r2SCAN gives tetragonal VNi$_{4}$Pt$_{4}$ (I4/mmm, no. 139) a magnetic moment at the V site of -0.38 μB, a magnetic moment at the Ni site of 0.63 μB and a magnetic moment at the Pt site of 0.16 μB. r2SCAN + spin-orbit coupling predicts that tetragonal MgTi$_{2}$FeIr$_{2}$Al$_{2}$ (P$\bar{4}$m2, no. 115) has a magneto-crystalline anisotropy energy density K$_{MCA}$ of 1.01 MJ/m³ and a MCA energy of 0.72 meV per magnetic atom.